Calculated properties

Compound & Symmetry & Case & Method & Remark & Result \\
\hline
ordered In$_{0.25}$Al$_{0.75}$As$_{0.25}$Sb$_{0.75}$ & No. 160 & - & HSE12 & - & computed lowest direct bandgap 0.656 eV \\
Sc$_{2}$TiO & No. 194 & fixed Sc$_{2}$ZrO cell & PBEsol+U & - & D(E) averaged from about 0.2 eV below to about 0.2 eV above E$_{F}$ 0.903 states/eV per atom \\
monoclinic AlNbO$_{4}$ & - & - & r²SCAN & - & average volume per atom 12 Å³ per atom \\
Sc$_{3}$InAl$_{2}$N$_{6}$ & No. 164 & - & PBEsol & - & average volume per atom 10 Å³ per atom \\
InAl3N4 & Amm2 & - & LDA & - & computed band-gap energy 2.2 eV \\
LaPtCuGa & No. 160 & - & r²SCAN & - & crystal density 9.486 g/cm3; mean NN distance 2.664 Å; unit cell dimension a 4.342 Å; cell length c 15.03 Å; average distance from the Pt site to its 7 nearest neighbors 2.694 Å \\
ZnGaPO & Pca21 & - & PBEsol & - & electron effective mass 0.14 m_0 \\
Sr$_{2}$Sc$_{2}$O$_{5}$ & No. 123 & fixed Ba$_{2}$Sc$_{2}$O$_{5}$ cell & HSE06 & - & computed lowest direct bandgap 3.378 eV \\
TaSiC$_{2}$ & No. 186 & - & LDA & - & D(E) averaged from about 0.2 eV below to about 0.2 eV above E$_{F}$ 0.345 states/eV per atom \\
Pt2Se3Te & P3m1 & at 1 GPa & LDA & - & average volume per atom 20 Å³ per atom \\
Cu$_{2}$Au & No. 63 & - & vdW-DF3-opt1 & doubtful: it includes the strain energy of another functional's geometry & ΔE$_{f}$ 0.0 eV atom⁻¹ \\
Au$_{2}$ZnSiSe$_{2}$Te$_{2}$ & No. 5 & - & PBEsol & - & average distance from the Zn site to its 4 nearest neighbors 2.579 Å \\
ordered GaP$_{0.75}$As$_{0.25}$ & No. 156 & - & PET-OMAD-S (machine-learned potential) & - & average volume per atom 21 Å³ per atom \\
Ag$_{2}$HfBr$_{5}$Cl & No. 8 & - & HSE06+D3 & - & mean bond length at the Cl site for 3-fold coordination 2.790 Å; mean bond length at the Br site for 3-fold coordination 2.785 Å \\
Ca2Pt2Sn & Immm & - & HSE12 & without LO-TO splitting & highest optical phonon frequency at Γ 203 cm⁻¹ \\
Zn$_{3}$Cu & No. 47 & - & r²SCAN & without LO-TO splitting & highest optical phonon frequency at Γ 207 cm⁻¹ \\
CdSnP$_{2}$ chalcopyrite & - & applied [110]–[001] shear of +3% & HSE06 & - & mean NN distance 2.526 Å; smallest first-neighbour distance of tin 2.507 Å; maximum first-shell Sn–neighbour separation r$_{max}$ 2.530 Å \\
TiCu & No. 47 & fixed TiIr cell & LDA & - & total magnetic moment per atom 0.0 μ_B/atom \\
ordered LiInSe$_{1.5}$Te$_{0.5}$ & No. 5 & - & PBEsol & - & average volume per atom 27 Å³ per atom \\
La$_{3}$SeS$_{2}$ & No. 164 & - & PBEsol & - & ΔE$_{f}$ -2.2 eV atom⁻¹ \\
WPt$_{2}$Cu & No. 123 & -0.75% biaxial strain parallel to (100) & EAM (force field) & without LO-TO splitting & highest optical phonon frequency at Γ 202 cm⁻¹ \\
Y$_{2}$MnFe$_{3}$Al$_{4}$C$_{2}$ & No. 69 & - & LDA & doubtful: it includes the strain energy of another functional's geometry & energy relative to the composition-weighted average of YMn$_{2}$Al$_{2}$C and YFe$_{2}$Al$_{2}$C in their P4/mmm forms -0.915 meV/atom \\
La$_{3}$ZnIn$_{2}$ & No. 123 & - & SCAN+rVV10 & - & ΔE$_{f}$ -0.6 eV atom⁻¹ \\
Ir$_{2}$Ag$_{5}$ & No. 12 & - & r²SCAN & - & D(E) averaged from about 0.2 eV below to about 0.2 eV above E$_{F}$ 0.729 states/eV per atom \\